| compound | symmetry | functional | result |
|---|---|---|---|
| TaMoN | P3m1 | DFT-r2SCAN | stiffness matrix element C13 261.3 GPa; stiffness matrix element C33 432.1 GPa; stiffness matrix element C44 82.15 GPa; intraband plasma frequency ωp (isotropic average) 6.754 eV; Drude ħω_p (ab-plane component) 6.447 eV; Drude plasma frequency for light polarized along c 7.328 eV |
| CuAu-type NbIr | - | optB86b-vdW | stiffness matrix element C13 197.1 GPa; stiffness matrix element C33 458.8 GPa; stiffness matrix element C44 141.9 GPa; intraband plasma frequency ωp (isotropic average) 7.811 eV; Drude ħω_p (ab-plane component) 7.860 eV; Drude plasma frequency for light polarized along c 7.710 eV |
| ZrHfCN | P4/mmm | DFT-PBEsol | stiffness matrix element C13 104.3 GPa; stiffness matrix element C33 584.2 GPa; stiffness matrix element C44 172.5 GPa; intraband plasma frequency ωp (isotropic average) 6.236 eV; Drude ħω_p (ab-plane component) 6.098 eV; Drude plasma frequency for light polarized along c 6.501 eV |
| ZrTaC2 | P4/mmm | DFT-PBEsol | stiffness matrix element C13 108.7 GPa; stiffness matrix element C33 670.6 GPa; stiffness matrix element C44 184.6 GPa; VRH Poisson's ratio 0.205; longitudinal sound velocity vl (polycrystalline) 7.391 km s⁻¹; transverse elastic wave velocity in the polycrystal 4.502 km s⁻¹ |